First-principles data

In2Ga3As4Sb (I-4m2), neutral Li interstitial, 30-atom cell | r²SCAN | largest displacement of a host atom 0.140 angstrom